Simulation summary

- ordered HgS<sub>0.75</sub>Se<sub>0.25</sub> (space group P3m1, trigonal), point defect Te<sub>Se</sub> (site 2 of 2), 1 in 6: SevenNet-0 (machine-learned potential) energy of substitution 0.16 eV
- palladium tin arsenide Pd<sub>8</sub>SnAs<sub>2</sub> (space group P-1, triclinic), point defect Cd<sub>Pd</sub> (13-fold site), 1 in 24: vdW-DF2 (remark: doubtful: it includes the strain energy of another functional's geometry) energy of substitution -0.29 eV
- copper zinc oxide Cu<sub>6</sub>ZnO<sub>8</sub> (space group I4/mmm, tetragonal), point defect Se<sub>O</sub>, 1 in 16: SevenNet-0 (machine-learned potential) energy of substitution 2.13 eV
- Mg-Ga compound Mg<sub>3</sub>Ga (space group Pmmn, orthorhombic), point defect Hg<sub>Ga</sub>, 1 in 8: rev-vdW-DF2 (remark: doubtful: it includes the strain energy of another functional's geometry) energy of substitution -0.34 eV
- ZrHfCN (space group P4mm, tetragonal), point defect Nb<sub>Zr</sub> (next to 2 C and 4 N), 1 in 12: PET-OMAD-S (machine-learned potential) energy of substitution 1.31 eV
- AlB2-type ScB<sub>2</sub> (space group P6/mmm, hexagonal), point defect Ba<sub>Sc</sub>, 1 in 8: AM05 (remark: doubtful: it includes the strain energy of another functional's geometry) energy of substitution 7.30 eV
- indium gallium aluminum arsenide InGa<sub>5</sub>AlAs<sub>7</sub> (space group Cm, monoclinic), point defect S<sub>As</sub> (site 7 of 7), 1 in 21: DFT-LDA (remark: doubtful: it includes the strain energy of another functional's geometry) energy of substitution 0.11 eV
- niobium tin sulfide Nb<sub>3</sub>SnS<sub>6</sub> (space group P6<sub>3</sub>22, hexagonal), point defect Ta<sub>Nb</sub> (site 2 of 2), 1 in 12: GGA-PBEsol energy of substitution 0.11 eV
- gallium aluminum antimonide Ga<sub>5</sub>Al<sub>2</sub>Sb<sub>7</sub> (space group Cm, monoclinic), point defect In<sub>Ga</sub> (site 5 of 5), 1 in 15: HSE06 hybrid DFT energy of substitution 0.14 eV
- MoSi2-type AlAu<sub>2</sub>, point defect Ga<sub>Al</sub>, 1 in 16: GGA-PBEsol energy of substitution 0.75 eV
- Be2SnSiAs4 (space group I-4), Ga substituting for Be (site 2 of 2), 1 in 10: r²SCAN+SOC (remark: doubtful: it includes the strain energy of another functional's geometry) energy of substitution 0.93 eV
- ZrHfSe<sub>2</sub>Te<sub>2</sub> (space group P3m1, trigonal), point defect Sc<sub>Zr</sub> (site 1 of 2), 1 in 6: PET-OMAD-S (machine-learned potential) (remark: doubtful: it includes the strain energy of another functional's geometry) energy of substitution -0.26 eV